compound  system  functional  remark  result
α-cristobalite SiO2(101) surface with 4.9 single silanol groups per nm²  surface O atom (bonded to Si, and to Al of the adsorbate; 0.3 Å below the adsorbate-free surface's top heavy atom) beside the adsorbed product of the step O-AlMe2* + NH3 → O-AlMe(NH2)* + CH4 (earlier: AlMe3 monomer binds at O-H and loses Me as CH4), surface concentration Γ = 0.61 nm⁻²  r²SCAN ΔSCF on r²SCAN+rVV10 geometries  its lab check passed, but had no case like this; the product may have lower forms  O 1s core-electron binding energy (CEBE) from the adsorbate-free substrate's vacuum level on a scale anchored to one measured line 536.72 eV; O 1s chemical shift referenced to the substrate's own O 1s line -1.26 eV; initial-state component of the O 1s binding energy shift with respect to the substrate line -1.18 eV; O 1s final-state shift vs. the substrate line -0.08 eV
underdense amorphous InGaZnO4 of density 5.24 g/cm³  O atom (bonded to 2 Ga and 1 Zn at 1.83 to 1.89 Å), defect-free, melt-quenched sample 6  r2SCAN meta-GGA  such values missed their lab check; a learned potential made the glass  ¹⁷O QCC (C_Q) 5.72 MHz; asymmetry parameter of the nuclear quadrupole interaction 0.13